First-principles data

Compound  System  Theory  Remark  Isotropic hyperfine coupling constant of ⁶⁷Zn [MHz]  Axial component (A∥ − A_iso)/2 of the ⁶⁷Zn hyperfine tensor [MHz]
ZnO  C_O, charge -1, spin 1/2, about C1 symmetry, nucleus: Zn with 1 C at 1.95 Å and 3 O at 1.98 to 2.04 Å, 1.95 Å from the atom with the most spin  HSE06  rough, as it's sensitive to the k-mesh; the isotropic part lacks core polarization  27.1  5.47